{"formula": "C15 Co2Nb", "case": "-3.6% axial strain in the [111] direction", "xc": "PET-MAD-S 1.6 (machine-learned potential)", "energy relative to the unstrained cell [meV/atom]": 17.13, "uniaxial stress, positive in tension [GPa]": -12.84}
{"formula": "CSe2", "sg": "Cmce", "xc": "TASK", "calculated band gap [eV]": 3.2}